Simulation summary

| Formula | Symmetry | Functional | Enthalpy of formation [eV atom⁻¹] | measured |
|---|---|---|---|---|
| SnGeTe₂ | R3̄m, no. 166 | r2SCAN+rVV10 | -0.14 | - |
| NiAlTeO6 | P1 | r2SCAN+U | -1.59 | - |
| Tl₃S₂ | Pm, no. 6 | r2SCAN+rVV10 | -0.37 | - |
| CaCuBi | F-43m | r2SCAN | -0.56 | - |
| RbNa₂P | Pmmn, no. 59 | r2SCAN+rVV10 | -0.41 | - |
| Mg₂GeSiN₄ | I4̄2m, no. 121 | r2SCAN | -0.93 | - |
| Cs₂TiS₃ | Cmcm, no. 63 | r2SCAN | -1.64 | - |
| Ba₂OBr₂ | Ibam, no. 72 | r2SCAN | -2.73 | - |
| Te | P3̄m1, no. 164 | r2SCAN | 0.09 | Te (amorphous): formation enthalpy 2.7 kcal/mol (298 K, amorphous precipitate) |
| Ru₄Al₃Ge | Pmmm, no. 47 | r2SCAN | -0.63 | - |
| BaI₂ | Fm3̄m, no. 225 | r2SCAN | -2.08 | BaI2 (Pnma): formation enthalpy -605 kJ/mol (298 K) |
| Zr₅Ru₁₉P₁₂ | P6̄2m, no. 189 | r2SCAN | -0.89 | - |